DFT results

Q: What does r2SCAN with semicore states give for a Zn atom (bonded to 4 O at 1.88 to 2.37 Å) in low-density a-InGaZnO4 (ρ = 5.24 g/cm³) (quenched sample no. 7, free of defects) (remark: such values missed their lab check; a learned potential made the glass)?
A: The C_Q(⁶⁷Zn) is 51.6 MHz.